Computed values

With ωB97M-V/SMD//B3LYP-D4, we obtain for the aqueous cleavage of the Si-Ge bond of SiH2(GeH3)-GeH3 (a cluster model of SiGe) by water (helped by H3PO4) (3 further explicit waters, etchant at 1 mol/L, direct path with no adduct) (remark: this method missed its lab check) an electronic energy of the pre-reaction complex with respect to the separated reactants of -27.5 kJ mol⁻¹, an electronic energy of the first transition state relative to the separated reactants (Si-O forms and Si-Ge breaks) of 87.7 kJ/mol, a relative electronic energy of TS2 (3 H transfers, separated reactants as zero) of 89.4 kJ mol⁻¹ and a relative electronic energy of the product complex (separated reactants set to zero) of -65.1 kJ mol⁻¹.
Calculations on the gas-phase dissociative electron attachment e⁻ + n-C3F7OCF=CF2 → n-C3F7⁻ + CF2CFO (parent molecule: perfluoro(propyl vinyl ether)) with B2GP-PLYP-D3(BJ)//ωB97X-D3(BJ) (remark: not checked against measurements) yield an E_th (thermochemical, 0 K) of 0.14 eV.
With r2SCAN+rVV10, we obtain for charge-compensated La/Sc co-doped polar orthorhombic HfO2 (Pca2_1) with La on 3.12% and Sc on 3.12% of cation sites and vacancies on 1.56% of O sites (zero pressure, one Hf30LaScO63 SQS) an effective coordination number of La of 6.3, a mean bond length around La of 2.394 angstrom, an effective coordination number of Hf of 6.7, a mean bond length around Hf of 2.128 angstrom, an effective coordination number of Sc of 6.7 and a mean bond length around Sc of 2.166 angstrom.
Calculations on the etch step (*Si)(*SiH)SiF2 + HCl(g) → (*SiH)SiClF2 + *SiH (HCl breaking the Si-Si back bond; once the site has reacted with 1 HF) on H-terminated Si(110) (one H per surface Si atom) (in-plane cell area of 1.25 nm²) with r2SCAN+rVV10 yield a Si-Cl distance at the transition state (a bond that the reaction forms) of 2.52 Å, a Si-H distance at the transition state (a bond that the reaction forms) of 2.05 Å, a chlorine–hydrogen separation in the transition state for the bond that breaks of 1.44 angstrom, a scissile Si–Si bond length in the transition-state geometry of 2.90 angstrom and a lower-bound value of the transition structure's imaginary frequency of 457 1/cm.